## Ca-Ni-Ga compound CaNiGa2 in Cmcm, orthorhombic, crystal structure from r2SCAN, cell edges a, c, b in order of increasing length
r²SCAN + Boltzmann transport with a constant relaxation time results
remark: this method missed its lab check on Hall coefficients for a constant mean free path
low-field ordinary Hall constant at 295 K for a field applied along the a direction (positive if hole-like): 0.004 ×10⁻¹⁰ m³/C
ordinary low-field Hall coefficient R_H for B ∥ b at 295 K (negative for electrons): 2.86 ×10⁻¹⁰ m³/C
R_H (ordinary, B → 0, B ∥ c, T = 295 K, negative if electron-like): -0.121 ×10⁻¹⁰ m³/C
ordinary R_H at 295 K (low-field limit, directional average, negative if electron-like): 0.913 ×10⁻¹⁰ m³/C

## dissociative ionization of gas-phase InHI2 by electron impact to give InI2⁺ + H + 2e⁻
CCSD(T)//ωB97X-D3(BJ) results
remark: not checked against measurements
thermochemical threshold at 0 K: 10.06 eV

## hcp Ru in P63/mmc, Co migration by the vacancy mechanism, path: the lowest for long-range travel, on Ru's site, paired with a vacancy of Ru
r²SCAN results
migration barrier E_m: 2.01 eV

## a-In–Ga–Zn–O with cation ratio In:Ga:Zn = 1:3:2, O atom (bonded to 2 Ga and 1 Zn; to 2 Ga without the defect; 3.32 Å from the defect) at an O vacancy (charge 0; the missing O was bonded to 1 In, 1 Ga and 1 Zn; nearest metals Zn at 1.5 Å, Ga at 1.6 Å, In at 2.5 Å, Ga at 3.1 Å and Ga at 3.1 Å)
r²SCAN results
remark: not checked against measurements; a learned potential made the glass; with the core hole its sign may differ
O 1s binding energy shift in the initial-state approximation, relative to the O mean in the pristine film: -0.58 eV
initial-state O 1s core-level binding energy shift relative to the same atom in the defect-free structure: -0.15 eV

## reaction Sc(MeCp)3* + H* → Sc(MeCp)2* + MeCpH* on Al/Sc-terminated Al3Sc(111), MeCpH: 1-methylcyclopentadiene
RPBE//rev-vdW-DF2 results
remark: this method puts whole depositions too far uphill
reaction energy relative to isolated adsorbed species, without coadsorbate interactions: 0.63 eV

## the reaction CH3NH* → CH3N* + H* on Mo(110)
harmonic transition-state theory on RPBE//rev-vdW-DF2 results
log10 of the rate constant of the forward reaction in s⁻¹ at 200 °C: 10.2
log10 of the rate constant of the forward reaction in s⁻¹ at 300 °C: 10.7
log10 of the rate constant of the forward reaction in s⁻¹ at 400 °C: 11.1
log10 of the backward rate constant in site⁻¹ s⁻¹ at 300 °C and unit coverages: 0.9

## gaseous CrH2, name: chromium dihydride
B2GP-PLYP-D3(BJ)//ωB97X-D3(BJ) results
remark: not checked against measurements
IP_vert: 8.80 eV
adiabatic ionisation energy to the rearranged cation: 6.14 eV
vertical EA: 0.54 eV
adiabatic electron affinity: 1.31 eV
E(neutral) − E(anion) at the anion's equilibrium geometry: 1.60 eV

## unsupported 12-cation-layer ZrO2 (010) slab cleaved from the monoclinic P21/c phase, clean slab
r²SCAN+rVV10 results
remark: not checked against measurements
mean bond length in cation plane 1 from each surface, averaged over both sides: 2.092 angstrom
mean bond length in cation plane 2 from each surface, averaged over both sides: 2.145 angstrom
mean bond length in cation plane 3 from each surface, averaged over both sides: 2.140 angstrom
mean bond length in cation plane 4 from each surface, averaged over both sides: 2.142 angstrom
mean bond length in cation plane 5 from each surface, averaged over both sides: 2.142 angstrom
mean bond length in cation plane 6 from each surface, averaged over both sides: 2.143 angstrom

## 4H-silicon carbide, vacancy-phosphorus pair (VSi–PSi), 4H host, one h and one k site of the Si sublattice, 0 charge state, spin-3/2, near-Cs symmetry
PBEsol on HSE06 geometries results
integrated spin density summed over all C sites: 2.76 electrons
integrated spin density summed over all P sites: 0.02 electrons
integrated spin density summed over all Si sites: 0.22 electrons

## an adlayer of NH2 on Ni(111), 0.85 nm² cell
r²SCAN+rVV10//rev-vdW-DF2 results
remark: not checked against measurements; lies above a mixture of thinner and denser layers in rev-vdW-DF2
adsorbate formation energy averaged over the layer, 10.6 nm⁻², with chemical potentials set by NH3(g) and H2(g): -0.24 eV

## isolated neutral N–Re diatomic system, spin-polarized (unrestricted), lowest state found
scalar-relativistic MP2 results
remark: unlike r2SCAN's
net unpaired electron count at an internuclear distance of 1.3 Å: 2
net unpaired electron count at an internuclear distance of 1.4 Å: 2

## gaseous SiOI2, name: diiodooxosilicon
ωB97M-V without VV10//ωB97X-D3(BJ) results
μ_tot: 3.79 D

## hafnium silicate in I41/amd, tetragonal, silicon-site vacancy (VSi), total spin moment of 1 μB in the -1 charge state and 2 μB in the -2 charge state, with a metastable structure in the -1 charge state
r²SCAN results
remark: may be a broken-symmetry spin state; one charge is never the lowest (negative U); the spin is unsure; this method missed its lab check
ε(1-/2-) − E_v: 1.44 eV
E_c − ε(1-/2-): 4.55 eV

## monoclinic hafnium oxide in P21/c, monoclinic, nitrogen-aluminum pair (NO–AlHf), charge -1, spin 1/2, on the O site with 3 Hf at a mean 2.08 Å, about C1 symmetry, nucleus: Al with 5 O at 1.85 to 2.12 Å and 1 N at 1.99 Å, part of the defect, 1.99 Å from the atom with the most spin
HSE results
remark: this charge is never the stable one; the isotropic part lacks core polarization
smallest-magnitude principal value of the ²⁷Al hyperfine tensor: -33.3 MHz
intermediate-magnitude principal value of the ²⁷Al hyperfine tensor: -34.5 MHz
principal ²⁷Al hyperfine coupling of largest magnitude: -35.6 MHz

## dimerized Ge(100) slab (2×1 reconstruction, one terminal H per dimer atom), band of the antisymmetric N-C stretch of CH3 bonded to N (mixed with the skeletal bend at Hf bonded to Ge and three N; rock of CH3 bonded to N; 3 modes per cell) at the reacting site after the step Ge-H* + Hf(NMe2)4 → Ge-Hf(NMe2)3* + HNMe2, lateral cell size 1.3 nm²
r²SCAN+rVV10 results
remark: not checked against measurements; this method's intensities are noisy on Si and Ge, and weak ones by twofold or more; the product may have lower forms
infrared band strength per cell for out-of-plane polarisation: 19 km/mol

## SiI3N(C(CH3)(NCH3))(CH3)* → SiI2N(C(CH3)(NCH3))(CH3)* + I* on the Si-terminated NiSi2(111) surface
rev-vdW-DF2 results
remark: this method missed its lab check
transition-state energy referenced to the vapor-phase reactant: -0.67 eV

## amorphous In-Zn mixed oxide with a molar In-to-Zn ratio of 1:1, In atom (bonded to 6 O at 2.14 to 2.44 Å), no defects, quench #2
r²SCAN results
remark: such values missed their lab check, which had only other elements; a learned potential made the glass; the sign means little, as η is near 1
¹¹⁵In nuclear quadrupole coupling constant (C_Q): -187 MHz
quadrupole asymmetry parameter η: 0.95

## fluorinated anatase TiO2(101), with 5.2 terminal F and 5.2 bridging F per nm², etch step *TiF2 + HF(g) → *TiF2-F + H (on 1 F) (HF splitting its H-F bond), periodic slab with a lateral area of 1.16 nm²
rev-vdW-DF2//r²SCAN+rVV10 results
remark: not checked against measurements; other bonds change too; the product isn't quite the equation's
backward barrier: 0.69 eV

## CH2NH2_ad on N-term. ε-TaN(10-11)
rev-vdW-DF2 results
remark: this method missed its lab check
formation energy E_f with respect to gaseous CH4, NH3 and H2: -0.61 eV

## C:ZrO2 in the antipolar Pbca phase, 12.5 cation% C, zero external stress, random alloy modelled by one Zr28C4O64 SQS
DFT-LDA results
remark: not checked against measurements
min(a_pc, b_pc, c_pc): 4.980 angstrom
intermediate pseudocubic lattice parameter: 5.069 angstrom
maximum pseudocubic lattice parameter: 5.233 angstrom

## aqueous process yielding Si(OH)3(OP(O)(OH)2) + SiH3(OH) from H3PO4 + Si(OH)3(OSiH3), purely implicit solvation in pure water, undissociated molecules at 1 M
ωB97M-V/C-PCM//B3LYP-D4 results
remark: checked against only a few measurements
G(products) − G(reactants) at 25 °C: 11.0 kJ mol⁻¹

## HCl/β-Ga2O3(010) (reconstructed, initially bare, HCl coverage 2.9 nm⁻²), lateral cell area of 1.37 nm²
rev-vdW-DF2//r²SCAN+rVV10 results
change in vacuum level on surface modification, aligned to the potential in the slab interior: -0.05 eV

## α-cristobalite SiO2(101) with 4.9 single silanols per nm², Cl atom (in ClF2; bonded to 2 F, and to O of the surface) of reacted ClF3 (split into ClF2HO (with OH from the slab, with no bond to the surface) and F (on Si)), coverage 0.61 per nm²
r²SCAN on r²SCAN+rVV10 geometries results
remark: other products may be lower
ground-state partial charge on Cl from Bader analysis: 1.19 e

## amorphous In-Ga-Zn oxide (In:Ga:Zn = 3:1:2), In atom (bonded to 5 O; 3.74 Å from the defect) at an O vacancy holding one H (charge -1; as H on metal; the missing O was bonded to 4 In; nearest metals In at 1.9 Å, In at 2.0 Å, In at 2.3 Å, In at 2.3 Å and Ga at 3.5 Å)
HSE06 on r²SCAN geometries results
remark: such values missed their lab check, which had only other elements; a learned potential made the glass; metals trap two of the electrons, and in HSE06 such forms are almost never as stable as charge +1
¹¹⁵In nuclear quadrupole coupling constant (C_Q): 115 MHz